First-principles data

crystal  symmetry  functional  minimum optical phonon frequency ω_min at the Γ point (imaginary modes negative) [cm⁻¹]
Ag5Mg3  C2/m  PET-OMAD-S (machine-learned potential)  69.85
SrZrSeO6  P312  PET-OMat-S (machine-learned potential)  82.41